DFT results

* Zn4BeS5 (I-4m2), Li on Be's site: r2SCAN with HSE06 band edges (remark: further charges may be stable) E(0/−) - E_VBM 0.23 eV, E_CBM - E(0/−) 3.52 eV
* anorthite (Al2CaSi2O8) (P-1), Li at the Ca position (Li_Ca), site 2i at 0.19 0.08 0.08, in the growth that favours it most: r2SCAN with HSE06 band edges (remark: further charges may be stable) formation energy for EF in the middle of the band gap 0.45 eV
* Sn7Co5 (I4mm), (110) surface, outermost layer a half-occupied layer of Sn, subsurface Sn: r²SCAN outward displacement of the outermost Sn atoms relative to the slab centre -0.31 Å
* AgLaBaTe2S (Cmcm), (130) surface, outermost layer Ag, subsurface S, from the bulk band edges: r2SCAN+rVV10 IP 4.58 eV
* PtZr6Sb2 (P-62m), (0001) surface, outermost layer Zr3Pt, subsurface Zr3Sb2: r²SCAN workfunction 3.50 eV
* cubic perovskite RuSrO3, (210) surface, outermost layer a half-occupied layer of SrO, subsurface RuO2: r²SCAN outward displacement of the outermost O atoms relative to the slab centre -0.17 Å, outward displacement of the outermost Sr atoms relative to the slab centre -0.26 Å
* cubic Y2O3 (Ia-3), Al on Y's site next to Ca on Y's site: HSE (remark: the host may rearrange around Al_Y–Ca_Y(+1)) total magnetization for charge state q = +1 2 μB
* PdCoSb2 (P-3m1), (10-10) surface, outermost layer Sb, subsurface CoPd: r²SCAN outward displacement of the outermost Sb atoms relative to the slab centre -0.09 Å